Simulation summary

tetragonal ZrO2 (P42/nmc) whose cation sites are 12.5% Y and 6.25% Ge and whose O sites are 3.12% vacant for charge compensation, unstressed, disorder represented by a single Zr26Y4Ge2O62 quasirandom cell
functional: r2SCAN+rVV10
average bond distance of Zr to its bonded neighbors: 2.154 angstrom